We ran r2SCAN+U on SrCo3Pd4O12 (Im-3) and found that its 3d orbital population per Co atom (occupied states) is 7.1, its DOS-weighted average of E − EF over occupied Co 3d states is -3.95 eV, its 4d orbital population per Pd atom (occupied states) is 8.0, its DOS-weighted average of E − EF over occupied Pd 4d states is -4.23 eV, its 2p orbital population per O atom (occupied states) is 5.0 and its DOS-weighted average of E − EF over occupied O 2p states is -4.27 eV. We ran r2SCAN meta-GGA on Ni8In2Sb (C2/m, No. 12) and found that its 5s orbital population per Sb atom (occupied states) is 1.6, its DOS-weighted average of E − EF over occupied Sb 5s states is -11.02 eV, its 5p orbital population per Sb atom (occupied states) is 3.6 and its DOS-weighted average of E − EF over occupied Sb 5p states is -5.18 eV. When Sr2Pt4AuGe3 (P-4m2) is calculated with r2SCAN meta-GGA, the 4p orbital population per Ge atom (occupied states) is 3.0 and the DOS-weighted average of E − EF over occupied Ge 4p states is -3.78 eV. When Rb2Cd2Se2S (C2/m, No. 12) is calculated with r2SCAN+rVV10, the 3p orbital population per S atom (occupied states) is 5.4 and the S 3p-band center vs. VBM (occupied states) is -1.12 eV. We ran r2SCAN+U on K3UF7 (I41/a) and found that its 2p orbital population per F atom (occupied states) is 5.6 and its F 2p-band center vs. VBM (occupied states) is -4.54 eV. We ran r2SCAN+rVV10 on C14H15FO3S (P-1, No. 2) and found that its 2p orbital population per C atom (occupied states) is 2.7, its C 2p-band center vs. VBM (occupied states) is -5.03 eV, its 1s orbital population per H atom (occupied states) is 0.6, its H 1s-band center vs. VBM (occupied states) is -5.14 eV, its 2p orbital population per O atom (occupied states) is 4.4 and its O 2p-band center vs. VBM (occupied states) is -5.14 eV. When LaMgCu2Zn (I-4m2, No. 119) is calculated with r2SCAN meta-GGA, the 3d orbital population per Zn atom (occupied states) is 10 and the DOS-weighted average of E − EF over occupied Zn 3d states is -7.33 eV. We ran r2SCAN meta-GGA on ScHfFeRu (P4mm, No. 99) and found that its 4d orbital population per Ru atom (occupied states) is 7.5 and its DOS-weighted average of E − EF over occupied Ru 4d states is -2.29 eV. When CaY2HfAs4 (P2/m, No. 10) is calculated with r2SCAN meta-GGA, the 4d orbital population per Y atom (occupied states) is 2.0, the 5d orbital population per Hf atom (occupied states) is 2.7, the 4s orbital population per As atom (occupied states) is 1.6, the DOS-weighted average of E − EF over occupied As 4s states is -10.44 eV, the 4p orbital population per As atom (occupied states) is 4.1 and the DOS-weighted average of E − EF over occupied As 4p states is -2.34 eV. We ran r2SCAN meta-GGA on La10Sn4N3 (I4/mmm, No. 139) and found that its 5p orbital population per Sn atom (occupied states) is 3.0, its DOS-weighted average of E − EF over occupied Sn 5p states is -1.81 eV, its 2p orbital population per N atom (occupied states) is 3.9 and its DOS-weighted average of E − EF over occupied N 2p states is -3.28 eV. We ran r2SCAN+rVV10 on YO(NO3) (Pcca, No. 54) and found that its 4d orbital population per Y atom (occupied states) is 1.2, its Y 4d-band center vs. VBM (occupied states) is -2.47 eV, its 2p orbital population per N atom (occupied states) is 1.8, its N 2p-band center vs. VBM (occupied states) is -8.25 eV, its 2p orbital population per O atom (occupied states) is 4.6 and its O 2p-band center vs. VBM (occupied states) is -2.86 eV. We ran r2SCAN+rVV10 on Ga3AlSb4 (P-43m) and found that its 5p orbital population per Sb atom (occupied states) is 3.4 and its Sb 5p-band center vs. VBM (occupied states) is -2.91 eV. When Sr12Pd6In (Im-3, No. 204) is calculated with r2SCAN meta-GGA, the 4d orbital population per Pd atom (occupied states) is 9.7, the DOS-weighted average of E − EF over occupied Pd 4d states is -2.79 eV, the 5s orbital population per In atom (occupied states) is 1.7, the DOS-weighted average of E − EF over occupied In 5s states is -4.96 eV, the 5p orbital population per In atom (occupied states) is 3.4 and the DOS-weighted average of E − EF over occupied In 5p states is -0.91 eV. We ran r2SCAN+rVV10 on K2S5 (P212121, No. 19) and found that its 3p orbital population per K atom (occupied states) is 6.0, its K 3p-band center vs. VBM (occupied states) is -13.44 eV, its 3p orbital population per S atom (occupied states) is 4.4 and its S 3p-band center vs. VBM (occupied states) is -3.17 eV. We ran r2SCAN+U on KPuO4 (C2/c, No. 15) and found that its 3p orbital population per K atom (occupied states) is 6.0, its K 3p-band center vs. VBM (occupied states) is -11.30 eV, its 6d orbital population per Pu atom (occupied states) is 1.6, its Pu 6d-band center vs. VBM (occupied states) is -3.22 eV, its 5f orbital population per Pu atom (occupied states) is 4.8 and its Pu 5f-band center vs. VBM (occupied states) is -1.68 eV. We ran r2SCAN meta-GGA on Sc6PtZn3 (P21/m, No. 11) and found that its 3d orbital population per Sc atom (occupied states) is 2.0, its DOS-weighted average of E − EF over occupied Sc 3d states is -1.59 eV, its 5d orbital population per Pt atom (occupied states) is 9.0, its DOS-weighted average of E − EF over occupied Pt 5d states is -4.02 eV, its 3d orbital population per Zn atom (occupied states) is 9.9 and its DOS-weighted average of E − EF over occupied Zn 3d states is -7.19 eV.